First-principles data

Within LDA, Sn3Ge5Se7Te [No. 6] (+5.4% shear strain between [100] and [010]) is found to have a theoretical band gap of 0.3 eV. Fe6CoPt [P4/mmm] (+2% biaxial strain in the (001) plane) was studied in PBEsol (remark: doubtful), where its strain energy equals 5.467 meV atom⁻¹. Within PBE, YLuSe2F2 [No. 166] is found to have a lattice constant a of 4.037 angstrom, a lattice parameter c of 26.74 angstrom, a theoretical density of 6.067 g/cm³, a ⟨dNN⟩ of 2.581 angstrom, a shortest F–neighbor distance in the first coordination shell of 2.357 angstrom and a maximum first-shell bond length around fluorine of 2.434 angstrom. BaLi2S2 [No. 164] was studied in LDA, where its elastic modulus C33 equals 93.74 GPa, its elastic modulus C44 equals 33.68 GPa, its isotropic Poisson ratio (VRH) equals 0.235, its vL (polycrystal) equals 4.991 km/s, its polycrystalline shear wave velocity equals 2.937 km/s and its θD from the mean sound velocity equals 347.9 K.